DFT results

Task: estimate the r2SCAN on HSE06 geometries result for a palladium atom occupying a silicon lattice site in 4H-SiC (P6_3mc) (4H polytype, charge +1, spin 1/2, on the hexagonal site of Si, about C3v symmetry, nucleus: C with 4 Si at 1.88 to 1.89 Å, 2.95 Å from the atom with the most spin, mean of 3 alike) (remark: in a test radical the isotropic part was over 25% off the all-electron value).
Answer: isotropic HFCC for ¹³C 11.3 MHz and anisotropic ¹³C HFC A_aniso (A∥ = A_iso + 2A_aniso) 2.74 MHz